Calculated properties

compound; case; method; remark; result
OH-terminated m-ZrO2(-111) (4.5 bridging OH nm⁻²); C atom (bonded to 3 H and C) of intact adsorbed BuOH, coverage 0.75 per nm²; r2SCAN on r2SCAN+rVV10 geometries; a bond of the surface opens; "ground-state partial charge on C from Bader analysis -0.04 e; final-state Bader charge of C, including the core-hole charge -1.11 e; adsorbate's uptake of Bader electrons in response to core ionisation (overstates the charge transfer) 0.09"
In-Ga-Zn oxide (amorphous, 2:1:3 metal atomic ratio); In atom (bonded to 5 O at 2.02 to 2.24 Å), defect-free, quenched sample 7; HSE06 on r2SCAN geometries; "such values missed their lab check, which had only other elements; a learned potential made the glass; the sign means little, as η is near 1"; ¹¹⁵In NQCC (C_Q) -254 MHz